Simulation summary

Compound  Symmetry  Method  Remark  Result
bismuth magnesium oxide (BiMgO3)  R3, rhombohedral  r2SCAN meta-GGA  signs depend on the cell's orientation  lattice contribution to the linear electro-optic coefficient r33 -3.00 pm/V; lattice contribution to the linear electro-optic coefficient r51 2.77 pm/V; lattice contribution to the linear electro-optic coefficient r41 -3.83 pm/V; lattice contribution to the linear electro-optic coefficient r11 -1.91 pm/V; lattice contribution to the linear electro-optic coefficient r13 1.21 pm/V; lattice contribution to the linear electro-optic coefficient r22 -1.07 pm/V
NbO2F  Cc  r2SCAN meta-GGA  signs depend on the cell's orientation  lattice contribution to the linear electro-optic coefficient r11 -58.2 pm/V; lattice contribution to the linear electro-optic coefficient r33 -30.7 pm/V; lattice contribution to the linear electro-optic coefficient r51 -24.7 pm/V; lattice contribution to the linear electro-optic coefficient r21 -21.8 pm/V; lattice contribution to the linear electro-optic coefficient r23 -15.5 pm/V; lattice contribution to the linear electro-optic coefficient r53 -14.2 pm/V